formula & space group & theory & result \\
\hline
monoclinic NpAg$_{2}$Ba$_{2}$S$_{5}$ & C2/m & r2SCAN+rVV10 & highest phonon frequency 315 cm-1; highest longitudinal phonon frequency at gamma 314 cm-1; mean phonon frequency 154 cm-1; Debye temperature of the mean phonon frequency 296 K; widest phonon gap 48 cm-1; zero point energy 28.7 meV/atom \\
hexagonal Ru$_{2}$Ba$_{5}$O$_{9}$Br$_{2}$ & P6$_{3}$/mmc & DFT-r2SCAN & highest phonon frequency 762 cm-1; mean phonon frequency 253 cm-1; Debye temperature of the mean phonon frequency 486 K; widest phonon gap 28 cm-1; zero point energy 47.1 meV/atom; isochoric specific heat at 298 K 0.320 J/(g K) \\